At the r2SCAN+rVV10 level, the reaction Si-N + H2S → Si-SH + H-N of one molecule with one Si-N bond in hydrogenated amorphous silicon nitride (SiN:H) with 20% H (modelled as Si44N62H26) (at one 1.79 Å bond picked for a low transition state, with the attacked Si bonded to 1 H and 3 N, and the leaving N to 1 H and 2 Si at angles of 119° and 126° to the bond, in the product) (remark: the glass is a bond-switching model) shows a separation between the Si under attack and the departing N of 2.77 Å, a distance from the molecule-derived S to the attacked Si site of 2.17 Å, a distance between the S of the molecule and the transferred H of 2.42 Å and a N···H distance (leaving atom to transferred atom) of 1.02 Å.

At the r2SCAN+rVV10 level, the reaction Si-N + H2O → Si-OH + H-N of one molecule with one Si-N bond in Si2N2O glass (at one 1.75 Å bond picked as typical, with the attacked Si bonded to 1 O and 3 N, and the leaving N to 3 Si at angles of 87° and 134° to the bond, in the product) (remark: a learned potential made the glass; other bonds change too; the attacked bond doesn't fully break) shows a separation between the Si under attack and the departing N of 1.90 Å, a distance from the molecule-derived O to the attacked Si site of 1.85 Å, a distance between the O of the molecule and the transferred H of 2.53 Å and a N···H distance (leaving atom to transferred atom) of 1.04 Å.

At the r2SCAN+rVV10 level, the reaction Si-N + H2 → Si-H + H-N of one molecule with one Si-N bond in Si52N56H16 supercell representing Si-rich amorphous SiN:H with 13 at% H (at one 1.79 Å bond picked for a low product, with the attacked Si bonded to 3 N and 1 Si, and the leaving N to 3 Si at angles of 111° and 128° to the bond, in the product) (remark: the glass is a bond-switching model) shows a separation between the Si under attack and the departing N of 2.62 Å, a distance between the attacked Si and the attacking H of the molecule of 1.48 Å, a H(attacking)–H(transferred) distance of 2.80 Å and a N···H distance (leaving atom to transferred atom) of 1.02 Å.

According to r2SCAN+rVV10, the reaction Si-N + HCl → Si-Cl + H-N of one molecule with one Si-N bond in a-SiCN:H with 39 at.% H (modeled as Si36N22C28H54) (at one 1.77 Å bond picked for a low transition state, with the attacked Si bonded to 1 H, 1 N and 2 C, and the leaving N to 1 H and 2 Si at angles of 114° and 121° to the bond, in the product) (remark: the glass is a bond-switching model) has a separation between the Si under attack and the departing N of 4.09 Å, a distance from the molecule-derived Cl to the attacked Si site of 2.12 Å, a distance between the Cl of the molecule and the transferred H of 2.81 Å and a N···H distance (leaving atom to transferred atom) of 1.02 Å.

At the r2SCAN+rVV10 level, the reaction Si-N + H2 → Si-H + H-N of one molecule with one Si-N bond in Si40O40N18C10H14 model of amorphous SiOCN with 11 at.% hydrogen (at one 1.73 Å bond picked for a low transition state, with the attacked Si bonded to 2 O, 1 N and 1 C, and the leaving N to 3 Si at angles of 107° and 135° to the bond, with the molecule beside it, before it reacts) (remark: the glass is a bond-switching model) shows a separation between the Si under attack and the departing N of 1.73 Å, a distance between the attacked Si and the attacking H of the molecule of 3.93 Å, a H(attacking)–H(transferred) distance of 0.75 Å and a N···H distance (leaving atom to transferred atom) of 3.92 Å.

At the r2SCAN+rVV10 level, the reaction Si-N + HF → Si-F + H-N of one molecule with one Si-N bond in amorphous Si4O5N2 (at one 1.84 Å bond picked for a low product, with the attacked Si bonded to 3 O and 1 N, and the leaving N to 3 Si at angles of 110° and 142° to the bond, in the product) (remark: a learned potential made the glass) shows a separation between the Si under attack and the departing N of 3.64 Å, a distance from the molecule-derived F to the attacked Si site of 1.60 Å, a distance between the F of the molecule and the transferred H of 1.77 Å and a N···H distance (leaving atom to transferred atom) of 1.01 Å.

According to r2SCAN+rVV10, the reaction Si-N + NH3 → Si-NH2 + H-N of one molecule with one Si-N bond in Si3N4 glass (one typical site with d(Si–N) = 1.74 Å, CN(attacked Si) = 4 N, CN(leaving N) = 3 Si, ∠Si–N–Si = 109° and 130° to this bond, evaluated in the reactant complex) (remark: a learned potential made the glass; other bonds change too) has a separation between the Si under attack and the departing N of 1.75 Å, a distance from the molecule-derived N to the attacked Si site of 2.99 Å, a distance between the N of the molecule and the transferred H of 1.02 Å and a N···H distance (leaving atom to transferred atom) of 3.04 Å.

At the r2SCAN+rVV10 level, the reaction Si-N + NH3 → Si-NH2 + H-N of one molecule with one Si-N bond in Si28B24N54C8H10 model of amorphous SiBCN with 8 at.% hydrogen (at one 1.74 Å bond picked as typical, with the attacked Si bonded to 4 N, and the leaving N to 1 B and 2 Si at angles of 116° and 121° to the bond, with the molecule beside it, before it reacts) (remark: the glass is a bond-switching model; other bonds change too) shows a separation between the Si under attack and the departing N of 1.79 Å, a distance from the molecule-derived N to the attacked Si site of 1.99 Å, a distance between the N of the molecule and the transferred H of 1.02 Å and a N···H distance (leaving atom to transferred atom) of 2.65 Å.